Calculated properties

formula  case  theory  remark  result
c-boron monoarsenide  substitutional chlorine impurity at the arsenic site, uncharged, 2 unpaired e⁻  DFT-r2SCAN  -  Cl displacement from the ideal lattice site 0.39 Å
displacement of 2 H₂O from [FeF₂(H₂O)₄] by F⁻ to yield [FeF₃(H₂O)₂]⁻ in water  -  ωB97M-V/SMD//B3LYP-D4 with no outer waters  this method missed its lab check; the method's mean absolute error on like measurements is 8.1 log units  log K for binding at 25 °C 7.5; standard Gibbs free energy of reaction at 25 °C -42.7 kJ/mol
4H-carborundum  oxygen interstitial, 4H polytype, charge +1, spin 1/2, about Cs symmetry, nucleus: C with 1 O at 1.39 Å and 2 Si at 1.81 Å, with the most spin  r²SCAN on HSE06 geometries  -  site spin magnetisation (Voronoi-cell integration) 0.698 electrons
cyclo[C(CH₂CH₃)CH₂CH₂CH₂CH]* on Al/Ir-terminated IrAl(110)  -  rev-vdW-DF2  this method missed its lab check  ΔE_ads (negative for stable adsorption) -1.24 eV; E_f (vs. CH₄(g), H₂(g)) 4.64 eV
Rh(111) with 1.0 Br per nm² on its terrace  etch step *RhBr + *Br → RhBr2(g) (the Rh is an adatom, and takes Br from the terrace), 0.99 nm² cell  r²SCAN+rVV10  r2SCAN+rVV10's magnetism here may be an artefact; the saddle may be that of another motion  ΔZPE of the barrier -0.01 eV
clean TiN (100) facet  (2,4-dimethylpentadienyl)(ethylcyclopentadienyl)ruthenium adsorbed on a full inhibitor layer of bis(dimethylamino)dimethylsilane (bound by SiMe2(NMe2)2 → SiC4H12N* + C2H6N*; 1.1 per nm²), less one molecule per cell,, simulation cell cross-section 1.78 nm²  transition-state theory on optB88-vdW//r²SCAN+rVV10  not checked against measurements; its electronic state is in doubt; with estimated vibrations  Arrhenius activation energy Ea,des for desorption of the intact molecule, T = 250 °C 1.17 eV; base-10 logarithm of the rate constant for desorption of the intact molecule in s⁻¹ at 150 °C 4.9; base-10 logarithm of the rate constant for desorption of the intact molecule in s⁻¹ at 250 °C 7.6; base-10 logarithm of the rate constant for desorption of the intact molecule in s⁻¹ at 350 °C 9.4
β-Si3N4(0001) with 6.0 Cl and 6.0 NH per nm²  reaction Mo(CO)6 → Mo(CO)5* + CO, 1.50 nm² cell, gas at 10 Pa  transition-state theory on ωB97M-V//r²SCAN+rVV10  r2SCAN+rVV10 missed its lab check on sticking probabilities  log10 of the net rate per site in s⁻¹ at 150 °C, ignoring competing reactions -12.2; log10 of the net rate per site in s⁻¹ at 250 °C, ignoring competing reactions -9.8; log10 of the net rate per site in s⁻¹ at 350 °C, ignoring competing reactions -8.0; log10 of the net rate per site in s⁻¹ at 450 °C, ignoring competing reactions -6.8
dissociative (e,2e) reaction of gas-phase VO₂(OH) leading to neutral VO(OH) and the O⁺ ion  -  ωB97M-V//ωB97X-D3(BJ)  not checked against measurements; unsure, as CCSD(T) disagrees  0 K thermochemical threshold energy 19.04 eV